First-principles data

Q: What does ωB97M-V//r2SCAN+rVV10 give for trisilylamine adsorbed on Si(111), with one Cl on each top Si atom (non-dissociative adsorption, θ = 0.87 nm⁻²) (remark: not checked against measurements)?
A: The E_slab+ads − E_slab − E_ads,free is -0.42 eV.

Task: estimate the RPBE//rev-vdW-DF2 result for Rh(hfac)(CO)2 adsorbed on Rh(211) precovered with 5.6 Al per nm² (1.78 nm² cell, hfac: hexafluoroacetylacetonate) (remark: the same calculation in rev-vdW-DF2 missed its lab check on clean surfaces; it may split as it lands).
Answer: chemisorption or physisorption energy (negative if bound) -2.78 eV